Computed values

- MoNb (Fd-3m), (0 0 1)-oriented surface, slab thickness = 12.8 Å: DFT-HSE06 (remark: doubtful: it includes the strain energy of another functional's geometry) E_surf 3.4 J m-2
- CaNiSi2 (P63/mmc), (11-20) surface, 9.6 Å film: DFT-r2SCAN E_surf 1.2 J m-2
- WTa4C5 (C2/m), (1 0 0)-oriented surface, slab thickness = 4.5 Å: DFT-HSE06 (remark: doubtful: it includes the strain energy of another functional's geometry) E_surf 3.5 J m-2
- In2Zn2Mg2Sr (R-3m), (11-20)-oriented surface, slab thickness = 6.9 Å: DFT-r2SCAN E_surf 0.7 J m-2
- Al2GaP3 (C222_1), (1 1 0)-oriented surface, slab thickness = 10.4 Å: HISS (remark: doubtful: it includes the strain energy of another functional's geometry) E_surf 1.8 J m-2
- trinickel boride (Cmcm), (1 0 0)-oriented surface, slab thickness = 4.1 Å: SevenNet-l3i5 (machine-learned potential) E_surf 2.6 J m-2
- Ni3Mn (I4/mmm), (1 0 0)-oriented surface, slab thickness = 5.2 Å: DFT-r2SCAN (remark: not the ground state; doubtful: it includes the strain energy of another functional's geometry) E_surf 2.2 J m-2
- ordered AlP0.5As0.25Sb0.25 (P3m1), (11-20)-oriented surface, slab thickness = 6.0 Å: r²SCAN+rVV10 E_surf 0.9 J m-2
- BaCaAu2As2 (P-3m1), (11-20) surface, 11.1 Å film: DFT-r2SCAN (remark: doubtful: it includes the strain energy of another functional's geometry) E_surf 0.8 J m-2
- Li2EuGeS4 (I-42m), (100) surface, 9.7 Å film: DFT-HSE06 (remark: doubtful: it includes the strain energy of another functional's geometry) E_surf 0.4 J m-2
- Ag2CaLi2As2 (R-3m), (10-11)-oriented surface, slab thickness = 7.5 Å: DFT-r2SCAN E_surf 0.8 J m-2
- Al4Fe3 (I4/mmm), (1 0 0)-oriented surface, slab thickness = 4.5 Å: MACE-MPA-0 (machine-learned potential) E_surf 1.9 J m-2
- SrRhNiGa2 (I-4m2), (100) surface, 4.1 Å film: PET-OMat-S (machine-learned potential) E_surf 1.0 J m-2
- SrHN (I4mm), (1 1 0)-oriented surface, slab thickness = 13.2 Å: HISS (remark: doubtful: it includes the strain energy of another functional's geometry) E_surf 0.2 J m-2
- Al5Co4Fe (P4/mmm), (1 1 0)-oriented surface, slab thickness = 8.0 Å: DFT-r2SCAN (remark: doubtful) E_surf 2.2 J m-2
- Rh4Ir5 (I4/mmm), (1 0 0)-oriented surface, slab thickness = 12.1 Å: DFT-PBEsol E_surf 3.0 J m-2
- BaMgAuGa2 (Imm2), (100) surface, 8.9 Å film: DFT-r2SCAN E_surf 0.9 J m-2
- lead dioxide (Pnma), (0 0 1)-oriented surface, slab thickness = 11.3 Å: DFT-PBEsol E_surf 1.2 J m-2
- zinc metatitanate (Cmc2_1), (0 1 0)-oriented surface, slab thickness = 20.5 Å: DFT-HSE06 E_surf 0.5 J m-2
- ordered RbMg0.5Cd0.5F3 (Fm-3m), (1 1 0)-oriented surface, slab thickness = 6.0 Å: DFT-HSE06 E_surf 0.7 J m-2
- In5TiSc4 (P4/mmm), (1 1 0)-oriented surface, slab thickness = 4.4 Å: DFT-HSE06 (remark: doubtful: it includes the strain energy of another functional's geometry) E_surf 1.0 J m-2
- BaPd2Ag4 (I4/mmm), (100) surface, 10.5 Å film: SG4 (remark: doubtful: it includes the strain energy of another functional's geometry) E_surf 0.9 J m-2
- CdPb2S3 (Imm2), (1 0 0)-oriented surface, slab thickness = 4.2 Å: SCAN+rVV10 (remark: doubtful: it includes the strain energy of another functional's geometry) E_surf 0.3 J m-2
- molybdenum monoarsenide (P-6m2), (11-20)-oriented surface, slab thickness = 8.3 Å: DFT (LDA) (remark: doubtful: it includes the strain energy of another functional's geometry) E_surf 2.2 J m-2